With DFT (PBE), we obtain for PbSnSe2 (R-3m) a formation energy per atom of -0.5 eV per atom.
Calculations on Ni3Ag3GaBi (Pmm2) with PET-OMat-S (machine-learned potential) yield a formation energy per atom of 0.1 eV per atom.
With DFT (PBE), we obtain for Na3NbO8 (I-42m) a formation energy per atom of -1.4 eV per atom.
Calculations on SbB2N3 (Cmcm) with DFT-LDA (remark: doubtful: it includes the strain energy of another functional's geometry) yield a formation energy per atom of -0.4 eV per atom.
Calculations on strontium chloride (Pnnm) with MS2 yield a formation energy per atom of -2.6 eV per atom. In the lab, SrCl2 (cubic, Fm-3m) shows a formation enthalpy of -828.9 kJ/mol (298 K).
With PET-OMat-S (machine-learned potential), we obtain for CeLaSb2Te2 (P4mm) a formation energy per atom of -1.2 eV per atom.
With PET-OMat-S (machine-learned potential), we obtain for TaMoS2Se2 (P-6m2) (remark: doubtful: it includes the strain energy of another functional's geometry) a formation energy per atom of -0.9 eV per atom.
With DFT (r2SCAN), we obtain for ZnIn2SiO6 (P-6m2) a formation energy per atom of -1.9 eV per atom.
With BLYP, we obtain for Co3In2Te2 (R-3m) (spins ferromagnetic) (remark: doubtful: it includes the strain energy of another functional's geometry) a formation energy per atom of 0.3 eV per atom.
Calculations on Ho2YMn2Si3 (Cmcm) with DFT (PBE) yield a formation energy per atom of -0.6 eV per atom.
Calculations on Ta2Nb2CN3 (Cm) with DFT-LDA (remark: doubtful: it includes the strain energy of another functional's geometry) yield a formation energy per atom of -0.8 eV per atom.
With DFT (PBEsol), we obtain for C7Si (P3m1) a formation energy per atom of 0.3 eV per atom.
Calculations on SnGe3SeTe3 (Cm) with DFT-LDA (remark: doubtful: it includes the strain energy of another functional's geometry) yield a formation energy per atom of -0.1 eV per atom.
With DFT (PBE), we obtain for Cd3MnSe4 (Pmm2) (remark: doubtful: it includes the strain energy of another functional's geometry) a formation energy per atom of -0.5 eV per atom.
Calculations on rock-salt VN (Fm-3m) with MS2 yield a formation energy per atom of -1.0 eV per atom. In the lab, it shows a formation enthalpy of -217.2 kJ/mol (298 K).
Calculations on Al5N2Sb2As (C2) with WC (remark: doubtful: it includes the strain energy of another functional's geometry) yield a formation energy per atom of -0.5 eV per atom.